a single Al adatom on bare monoclinic HfO2(-111) / transition-state theory on PBEsol with r²SCAN+rVV10's prefactor (remark: the same calculation in r2SCAN+rVV10 missed its lab check on barriers) / rate per path of hopping in the second easiest direction (25 °C): 4.1e-07 s⁻¹ / rate per path of hopping in the second easiest direction (100 °C): 0.0033 s⁻¹ / rate per path of hopping in the second easiest direction (250 °C): 95 s⁻¹ / rate per path of hopping in the second easiest direction (400 °C): 28000 s⁻¹
the gas-phase dissociation TeCl(NEt2)⁻ → Te(NEt2) + Cl⁻ / ωB97M-V//ωB97X-D3(BJ) (remark: not checked against measurements) / dissociation energy at 0 K: 0.64 eV
Al diffusion along the (11-22)[1-100] symmetric tilt grain boundary in hcp Ru / r2SCAN (remark: this method missed its lab check) / migration barrier of the pair of substitutional Al and a vacancy on Ru sites (along [1-100]): 1.93 eV / migration barrier of the pair of substitutional Al and a vacancy on Ru sites (along [11-2-3]): 1.44 eV
clean Rh(111) surface, surface Rh atom (bonded to H and 9 Rh; level with the adsorbate-free surface's top heavy atom; one of 2 alike) beside the adsorbed product of the step OMe* → H2C=O* + H* (earlier: OMe is adsorbed alone), θ = 1.01 nm⁻² / RPBE ΔSCF on r²SCAN+rVV10 geometries (remark: the product may have lower forms) / core-level Rh 3d5/2 binding energy (from the Fermi level, calibrated to one measured line): 306.80 eV / core-level Rh 3d5/2 binding-energy shift (relative to the substrate's own line): -0.42 eV
MoF6 adsorbed on the bare (110) facet of Ta, undissociated, 0.81 molecules/nm² / r²SCAN+rVV10 (remark: this method missed its lab check; partly dissociated, with a bond stretched by over 18%; at best metastable, as a reacted form is lower in r2SCAN+rVV10) / adsorption energy (negative if bound): -4.28 eV
clean C54-TiSi2(001) slab, surface Ti atom (bonded to 8 Si, and to S of the adsorbate; 0.1 Å below the adsorbate-free surface's top heavy atom) beside adsorbed atomic S, θ = 0.64 nm⁻² / r²SCAN ΔSCF on r²SCAN+rVV10 geometries (remark: its lab check passed, but had no case like this; the thin slab distorts; the surface is metastable, as it has a lower form; its calibration, in a metal, may not carry over) / core-level Ti 2p3/2 binding energy (from the Fermi level, calibrated to one measured line): 453.77 eV
clean Cu(100) surface, O atom (bonded to C, and to Cu of the surface) of intact adsorbed acetic acid, θ = 0.99 nm⁻² / PBEsol ΔSCF on r²SCAN+rVV10 geometries (remark: not checked against measurements) / core-level O 1s binding-energy shift (relative to O bonded to C in gaseous AcOH, after adding the adsorbate-free surface's work function): -1.27 eV
hexagonal La2O3 (space group P-3m1), Si on La's site next to Si on La's site, charge 0, C1 but nearly Cs symmetry, local vibrational mode: the 3rd highest of 6 / r2SCAN (remark: its lab check passed, but had no case like this) / harmonic wavenumber: 823 cm-1 / harmonic wavenumber (³⁰Si in place of ²⁸Si at both of the defect's Si): 810 cm-1